Simulation summary

An O atom (bonded to 2 In, 1 Ga and 1 Zn; 2.87 Å from the defect) at interstitial H (charge +1; as a hydroxyl; nearest metals Zn at 2.2 Å, In at 2.6 Å, Ga at 2.7 Å, In at 2.8 Å and Ga at 2.9 Å) in amorphous InGaZnO4 was studied in r²SCAN (remark: not checked against measurements; a learned potential made the glass; without the cell's charged background, about 0.2 eV higher per unit of positive charge; with the core hole its sign may differ), where its initial-state O 1s binding energy relative to the average for oxygen in the defect-free film equals 0.64 eV and its O 1s BE shift (initial state only, same atom, defective minus pristine) equals -0.11 eV.